DFT-r2SCAN gives double perovskite strontium yttrium tantalate a shortest Sr–neighbor distance in the first coordination shell of 2.519 Å and a maximum first-shell Sr–neighbour separation r_max of 2.924 Å.

DFT-HSE06 gives Sr2HfPtO6 [C2/m] a shortest Sr–neighbor distance in the first coordination shell of 2.541 Å and a maximum first-shell Sr–neighbour separation r_max of 3.157 Å.